DFT results

Calculations on the reaction O-H* + SiH3(NiPr2) → O-SiH3* + HNiPr2 (first ligand exchange) on α-quartz SiO2(0001) with 9.7 geminal silanols per nm² (1.44 nm² cell) with RPBE//r2SCAN+rVV10 (remark: not checked against measurements) yield an E_ads before reaction (negative = bound) of 0.38 eV, an E(separated products) − E(separated reactants) of -0.48 eV, a pre-desorption reaction energy, from separated reactants to adsorbed products of 0.33 eV and a desorption energy of the gas-phase product of -0.81 eV.